First-principles data

[DFT (r2SCAN)] Sc6Ga5Al (Immm): interband ε2 (0.5 eV) = 13, interband ε2 (0.75 eV) = 16, interband ε2 (1 eV) = 23, interband ε2 (1.25 eV) = 40, interband ε2 (1.5 eV) = 39, interband ε2 (2 eV) = 27
[DFT (r2SCAN)] CaAu4Ga4 (P42/nmc): interband ε2 (0.5 eV) = 101, interband ε2 (0.75 eV) = 68, interband ε2 (1 eV) = 46, interband ε2 (1.25 eV) = 35, interband ε2 (1.5 eV) = 27, interband ε2 (2 eV) = 21
[DFT (r2SCAN)] Ca2YSnN (P4/mmm): interband ε2 (0.5 eV) = 7.9, interband ε2 (0.75 eV) = 9.4, interband ε2 (1 eV) = 9.9, interband ε2 (1.25 eV) = 9.5, interband ε2 (1.5 eV) = 9.0, interband ε2 (2 eV) = 9.4
[DFT (r2SCAN)] La3Pd2Ga3 (P-62m): interband ε2 (3 eV) = 8.8, interband ε2 (5 eV) = 6.9
[r2SCAN+rVV10] Y6Bi2SbSe3 (C2/m): interband ε2 (0.5 eV) = 20, interband ε2 (0.75 eV) = 11, interband ε2 (1 eV) = 5.5, interband ε2 (1.25 eV) = 5.7, interband ε2 (1.5 eV) = 5.4, interband ε2 (2 eV) = 6.4
[DFT (r2SCAN)] Ag4ZnAl2 (R-3m): interband ε2 (3 eV) = 12, interband ε2 (5 eV) = 2.9
[DFT (r2SCAN)] La3In4Ge (I4/mcm): interband ε2 (0.5 eV) = 85, interband ε2 (0.75 eV) = 54, interband ε2 (1 eV) = 34, interband ε2 (1.25 eV) = 26, interband ε2 (1.5 eV) = 20, interband ε2 (2 eV) = 16
[DFT (r2SCAN)] Ni8In2Sb (C2/m): interband ε2 (3 eV) = 8.8, interband ε2 (5 eV) = 9.2
[DFT (r2SCAN)] Ca2Pd4Sn3Bi (P-4m2): interband ε2 (0.5 eV) = 79, interband ε2 (0.75 eV) = 55, interband ε2 (1 eV) = 40, interband ε2 (1.25 eV) = 23, interband ε2 (1.5 eV) = 14, interband ε2 (2 eV) = 8.2
[DFT (r2SCAN)] Nb12Pt3In (Pmmm): interband ε2 (0.5 eV) = 110, interband ε2 (0.75 eV) = 84, interband ε2 (1 eV) = 71, interband ε2 (1.25 eV) = 56, interband ε2 (1.5 eV) = 44, interband ε2 (2 eV) = 32
[DFT (r2SCAN)] Pd8Sb3 (R-3c): interband ε2 (0.5 eV) = 110, interband ε2 (0.75 eV) = 64, interband ε2 (1 eV) = 43, interband ε2 (1.25 eV) = 33, interband ε2 (1.5 eV) = 24, interband ε2 (2 eV) = 18
[DFT (r2SCAN)] Ba2Au4Sn3Ge (P-4m2): interband ε2 (3 eV) = 10, interband ε2 (5 eV) = 6.5